Computed values

Q: What does r²SCAN+rVV10 give for a bilayer of α-In2Se3-type In2S3 (fourfold side down) on α-In2Se3-type In2S3 (fourfold side up) in AcBbA AbBcA stacking (-4% equibiaxial strain, bottom-up stacking notation, uppercase anions) (remark: not checked against measurements; a layer's own planes slip at some shifts, so it may keep its form only by symmetry)?
A: The ΔE<sub>stack</sub> vs. AcBbA BcCaB is 72.19 meV per unit cell and the interlayer separation measured between the facing planes of atoms is 3.738 angstrom.